Calculated properties

| Crystal | Space group | System | Functional | Frequency of the lowest Γ-point optical mode (negative values denote imaginary frequencies) [cm-1] |
|---|---|---|---|---|
| monoclinic Sr2ZnO2I2 | C2/m, no. 12 | - | MACE-MPA-0 (machine-learned potential) | 52.30 |
| orthorhombic Si2Ge3C | Imm2, no. 44 | at 5 GPa | hybrid DFT (HSE06) | 97.13 |